orthorhombic Cu3HoBa2O7 [Pmmm] by r²SCAN -> maximum ρλ over the transport axes 313 ×10⁻¹⁶ Ω m²
orthorhombic Rh5W [Amm2] by r²SCAN -> maximum ρλ over the transport axes 18.8 ×10⁻¹⁶ Ω m²
monoclinic CoNiSe4 [P2/m] by r2SCAN+rVV10 -> maximum ρλ over the transport axes 34.3 ×10⁻¹⁶ Ω m²
Rb3NaZn2F9 [P-3m1] by r²SCAN -> maximum ρλ over the transport axes 311 ×10⁻¹⁶ Ω m², spin polarization of the current -100 %
monoclinic Ni3La3Ge [C2/m] by r²SCAN -> maximum ρλ over the transport axes 36.1 ×10⁻¹⁶ Ω m²
orthorhombic Al7Au2Y3 [Cmmm] by r²SCAN -> maximum ρλ over the transport axes 43.7 ×10⁻¹⁶ Ω m²
LiSrRu2O8 [C2/m] by r²SCAN -> maximum ρλ over the transport axes 197 ×10⁻¹⁶ Ω m², spin polarization of the current 100 %
monoclinic ScY5P6 [C2/m] by r²SCAN -> maximum ρλ over the transport axes 91.4 ×10⁻¹⁶ Ω m²
hexagonal Pt9Sc5Si7 [P-6] by r²SCAN -> maximum ρλ over the transport axes 103 ×10⁻¹⁶ Ω m²
tetragonal In2Cu2PdCoZr2 [P-4m2] by r²SCAN -> maximum ρλ over the transport axes 31.0 ×10⁻¹⁶ Ω m²
orthorhombic Zn8Ag3Ba3 [Immm] by r²SCAN -> maximum ρλ over the transport axes 30.7 ×10⁻¹⁶ Ω m²
tetragonal AlPtRh [I4mm] by r²SCAN -> maximum ρλ over the transport axes 11.7 ×10⁻¹⁶ Ω m²
monoclinic IrMg3Si3 [C2/m] by r²SCAN -> maximum ρλ over the transport axes 34.1 ×10⁻¹⁶ Ω m²
tetragonal Zn5Ir2RhMg2 [P4/mbm] by r²SCAN -> maximum ρλ over the transport axes 28.5 ×10⁻¹⁶ Ω m²
tetragonal CuHf2As3 [P-4m2] by r²SCAN -> maximum ρλ over the transport axes 38.8 ×10⁻¹⁶ Ω m²
tetragonal AlZn5 [P4/mmm] by r²SCAN -> maximum ρλ over the transport axes 8.14 ×10⁻¹⁶ Ω m²